First-principles data

1. Y2GeO5 in C2/c, (001) surface plane, Y termination above O, from the bulk band edges: HSE06 hybrid DFT E_vac − E_VBM 6.83 eV
2. Ag3BiO3 in I4_1: r2SCAN with HSE06 band edges n-type doping limit below the CBM 1.41 eV
3. ordered Mg0.25Hg0.75Te in P-43m, (100) surface plane, half a plane of Hg termination above 2 Te, from the bulk band edges: HSE06 hybrid DFT electron affinity (EA) 4.64 eV
4. double perovskite Ca2ScSbO6, lithium dopant on a calcium site (Li_{Ca}): r2SCAN with HSE06 band edges (remark: further charges may be stable) ZPL position for electron capture by a center of charge 0 4.64 eV, Franck–Condon shift for electron capture at charge 0 1.17 eV, average phonon energy for electron capture in charge state 0 56 meV, Huang–Rhys factor (lower bound) for electron capture in the 0 charge state 20.9, classical barrier for nonradiative electron capture in the 0 charge state 2.57 eV, PL peak position for radiative electron capture by the 0 charge state 3.47 eV